Task: estimate the r²SCAN result for a Zn atom (bonded to 3 O and 1 H; to 4 O without the defect; 1.81 Å from the defect) at an O vacancy holding one H (charge +1; as H on metal; the missing O was bonded to 1 In and 2 Zn; nearest metals Zn at 1.9 Å, Zn at 1.9 Å, In at 2.8 Å, Ga at 3.2 Å and Ga at 3.4 Å) in amorphous oxide with a metal composition of In:Ga:Zn = 1:1:2 (remark: not checked against measurements; a learned potential made the glass; without the cell's charged background, about 0.2 eV higher per unit of positive charge; with the core hole its sign may differ).
Answer: initial-state ΔBE(Zn 1s) vs. the Zn mean in the defect-free film 0.56 eV and initial-state zinc 1s core-electron binding energy minus that of the same atom without the defect 0.50 eV

Task: estimate the r²SCAN+rVV10 result for initially bare Rh(111), after adsorbing 5.4 O per nm² (0.75 nm² cell) (remark: r2SCAN+rVV10's magnetism here may be an artefact).
Answer: Q_Bader (mean, before modification) of surface Rh that ends up bonded to 1 added O -0.05 e, mean Bader charge of surface Rh bonded to 1 added O, after modification 0.24 e, average backbond length to Rh before the modification for surface Rh bound to 1 of the added O (intact backbonds only) 2.668 Å and average backbond length to Rh after the modification for surface Rh bound to 1 of the added O (intact backbonds only) 2.686 Å

Task: estimate the HSE result for a Sr–H defect pair (Sr_La–Hᵢ) in hexagonal lanthanum(III) oxide (P3̄m1) (most stable geometry for each charge state) (remark: not checked against measurements).
Answer: relaxation volume ΔV_rel of the 0 charge state 6.0 Å^3, slope of the defect formation energy versus biaxial strain in the (001) plane (tensile positive) for charge state 0 -101 meV/%, strain derivative of the defect formation energy for uniaxial stress along [100] (tensile strain positive), charge state 0, minimum over defect orientations -44 meV/% and maximum ∂E_form/∂ε over orientations, uniaxial tension along [100] with lateral relaxation, charge state 0 1 meV/%

Task: estimate the PBE0-D3(BJ)/SMD//B3LYP-D4 result for Si–O bond cleavage in SiF₃-OSi(OH)₃ (a cluster model of SiO₂) by H₃PO₄ in aqueous solution (2 additional explicit water molecules, 1 M etchant, associative mechanism) (remark: this method missed its lab check; the vibrations don't confirm a saddle).
Answer: fourth transition-state free energy with respect to infinitely separated reactants (silicon–oxygen bond cleavage, 25 °C) 45.9 kJ mol⁻¹

Task: estimate the LAK on r²SCAN geometries result for an In atom (bonded to 6 O; to 5 O without the defect; 3.94 Å from the defect) at an O vacancy (charge 0; the missing O was bonded to 4 In; nearest metals In at 2.0 Å, In at 2.1 Å, In at 2.2 Å, In at 2.6 Å and Ga at 3.5 Å) in amorphous oxide with a metal composition of In:Ga:Zn = 3:1:2 (remark: such values missed their lab check, which had only other elements; a learned potential made the glass; includes a lasting rearrangement of the glass).
Answer: C_Q(¹¹⁵In) 110 MHz

Task: estimate the harmonic transition-state theory on r²SCAN+rVV10//rev-vdW-DF2 result for the reaction CHNH* → CNH* + H* on Al-terminated D023-ZrAl3(110) (remark: the same calculation in rev-vdW-DF2 missed its lab check on barriers; a much lower path may exist).
Answer: lg(k_fwd/s⁻¹) at 200 °C -0.9, lg(k_fwd/s⁻¹) at 300 °C 1.6, lg(k_fwd/s⁻¹) at 400 °C 3.4 and log10 of the reverse rate coefficient in s⁻¹ per surface site at 300 °C, for unit coverages of the reacting species 7.7

Q: What does r²SCAN give for Sn replacing Ga at an edge-type threading dislocation with an a-type Burgers vector in gallium mononitride (P6₃mc) (Burgers vector 1/3⟨11-20⟩, line along [0001], glide plane (1-100), core structure: 8 ring, one defect per 10.4 Å of line)?
A: The nearest-neighbor distance of Sn in bulk, q = +1 is 2.04 Å and the Löwdin atomic charge on Sn in the bulk (q = +1) is 1.46 e.

Q: What does HSE give for an O vacancy with added H and F near the interface of monoclinic HfO2(001) on amorphous SiO2 (0.2 Å into the monoclinic HfO2 from interface 1) (remark: one site in one model; the defect moves or rebonds away from this site; includes a wider rearrangement of the stack; not checked against measurements)?
A: The binding energy (positive if bound) w.r.t. free H and F atoms, total charge +2 before and after is 6.00 eV, the binding energy (positive if bound) relative to a free H atom and a free F atom (Fermi level at the VBM of monoclinic HfO2) is 6.00 eV and the binding energy (positive if bound) relative to a free H atom and a free F atom (Fermi level at mid-gap of monoclinic HfO2) is 6.00 eV.